First-principles data

According to SevenNet-l3i5+D3(BJ) (machine-learned potential), PbSi5N8 (R-3m) (remark: without LO-TO splitting) has a maximum zone-center phonon frequency (no LO-TO splitting) of 905 cm^-1.
At the vdW-DF2 level, K₂SbNbO₆ (Pm) shows a hole conductivity effective mass (directional harmonic mean) of 1.351 m0.